First-principles data

[LAK ΔSCF on r2SCAN geometries] a-InGaZnO4 obtained at a quenching rate of 270 K ps⁻¹, In atom (with a share of the trapped electrons; neighbours O at 2.06, 2.15 and 2.23 Å; nearest metal Ga at 2.57 Å; 3.79 Å from the defect) at interstitial H (charge -1; as a hydroxyl; nearest metals Zn at 2.6 Å, Zn at 2.7 Å, Zn at 2.8 Å, In at 2.9 Å and In at 3.3 Å) (remark: not checked against measurements; a learned potential made the glass; metals trap two of the electrons, and in HSE06 such forms are almost never as stable as charge +1; includes a lasting rearrangement of the glass; without the cell's charged background, about 0.2 eV higher per unit of positive charge): In 3d binding energy relative to the average for indium in the defect-free film = -0.20 eV